Crystal  Space group  Case  measured  Theory  Result
indium aluminum nitride InAlN2  Pna21, orthorhombic  (010) facet, 13.3 Å film  Al0.5In0.5N (alloy, wurtzite, P63mc): optical gap 2.56 eV (film, sputtered on sapphire, degenerate n-type 10^20-10^21 cm-3, Burstein-Moss shifted)  DFT (PBEsol)  calculated minimum direct band gap 1.331 eV
Cu2SnGeO6  Pmm2, orthorhombic  -  -  rev-vdW-DF2  formation energy per atom -1.2 eV atom⁻¹
tetragonal potassium azide  -  -  -  HSE06 hybrid DFT  calculated energy band gap 5.5 eV
manganese aluminum gallium germanide Mn2AlGaGe2  Imma, orthorhombic  -  -  r2SCAN meta-GGA  bulk modulus B 95 GPa